Computed values

crystal & symmetry & system & theory & remark & result \\
\hline
Al$_{6}$Au$_{2}$Pd & #71 & (100) face, film 8.5 angstroms in thickness & SG4 & doubtful: it includes the strain energy of another functional's geometry & surface energy 1.46 J/m² \\
W$_{4}$TaGe$_{2}$Si$_{8}$ & #139 & Al on the Si site (AlSi) (site 2 of 4), 6.25% Al doping & optB88-vdW & - & density of states within about 0.4 eV of the Fermi level 0.216 states/eV per atom \\
W$_{2}$Se$_{3}$Te & #156 & - & HSE06 hybrid DFT & - & theoretical widest gap near the Fermi level 0.933 eV; theoretical gap between filled and empty levels 0.933 eV \\
Pd$_{3}$YS$_{4}$ & #223 & Br on the S site (BrS), 1 of 16 replaced & DFT-LDA & - & density of states within about 0.4 eV of the Fermi level 0.304 states/eV per atom \\
FePdCl$_{4}$ & #82 & neutral Pd vacancy defect (VPd), calculated in a cell of 24 atoms & DFT (PBEsol) & - & net spin moment of the cell 18 μB; largest spin moment on one atom 3.485 μB \\
Gd$_{2}$NCl$_{3}$ & #60 & neutral Cl vacancy defect (VCl) (8-fold site), calculated in a cell of 24 atoms & DFT (PBEsol) & - & theoretical gap between filled and empty levels 0.000 eV \\
VPd2Cu & P4/mmm & (110) surface, 9.6 Å film & DFT-LDA & - & work function 4.96 eV \\
AgPt$_{2}$Mg$_{6}$ & #164 & (10$\bar{1}$1) face, film 14.4 angstroms in thickness & SevenNet-0 (machine-learned potential) & - & surface energy 0.63 J/m² \\
Hf2TiSnS8 & C2/m & - & MACE-MPA-0+D3(BJ) (machine-learned potential) & - & bulk modulus 46 GPa \\
CrV$_{2}$Ti & #123 & (110) face, film 8.3 angstroms in thickness & HSE06 hybrid DFT & - & theoretical band gap 0.00 eV \\
FeNbB$_{4}$ & #191 & Cr on the Fe site (CrFe), 1 of 4 replaced & DFT (PBEsol) & - & lattice constant a 3.070 Å; lattice constant c 5.960 Å; mean distance from the doped site to its 12 nearest neighbours 2.232 Å; change in volume per atom 1.696 % \\
PtRhMo$_{2}$ & #123 & neutral Pt-on-Mo antisite defect (PtMo), 32-atom cell, μ$_{i}$ = μ$_{i}$(pure element) & PET-OMat-S (machine-learned potential) & - & formation energy 0.16 eV \\
Pt$_{4}$MoW & - & (110) thin film, ~8 Å thick, outermost Mo replaced by Fe & HSE06 hybrid DFT & - & work function 5.01 eV \\
Al$_{3}$Ga$_{2}$P$_{4}$Sb & #44 & As on the P site (AsP) (site 3 of 4), 1 of 12 replaced & DFT (PBEsol) & - & substitution energy 0.21 eV \\
CoNb$_{2}$Si$_{2}$ & #71 & - & DFT (PBEsol) & doubtful: it relaxed to a cell whose proportions differ from the given one's by over 8% & bulk modulus 222 GPa \\
AlZn$_{3}$Sr$_{3}$ & #2 & neutral Sr vacancy defect (VSr) (15-fold site), 28-atom cell, μ$_{i}$ = μ$_{i}$(pure element) & DFT (PBEsol) & - & formation energy 2.10 eV \\
Pt$_{2}$TaSi$_{3}$ & - & (010) thin film, film thickness ~9 Å, plane indexed on the ordered lattice, Hf replacing the outermost Ta atoms & DFT-LDA & - & work function 3.84 eV \\
HgK$_{2}$GeSe$_{4}$ & #121 & - & BLYP & - & theoretical band gap 1.72 eV \\
AuNb$_{2}$C & #160 & (11$\bar{2}$0) face, film 9.4 angstroms in thickness & r2SCAN meta-GGA & - & density of states within about 0.2 eV of the Fermi level 0.573 states/eV per atom \\
Hf$_{3}$Ca$_{2}$O$_{8}$ & #12 & (110) face, film 5.5 angstroms in thickness & r2SCAN meta-GGA & - & ionization potential 6.13 eV \\
Sc4AgZn2Al & R-3m & neutral Sc-on-Al antisite, 32-atom cell & optB88-vdW & - & density of states within about 0.4 eV of the Fermi level 1.025 states/eV per atom \\
Nb3Ni2 & I4/mmm & neutral Ni-on-Nb antisite (14-fold site), 25-atom cell & r2SCAN meta-GGA & - & mean outward shift of the defect site's first shell of neighbours -0.024 Å; largest shift of a host atom 0.039 Å \\
CuAsSe2 & - & (100) film, about 8 Å thick (on the ordered crystal's own axes), with Sb for the outermost As & MS0 & - & ionization potential 4.70 eV \\
SnGaBaSb$_{3}$ & #11 & - & TASK & - & theoretical band gap 0.00 eV \\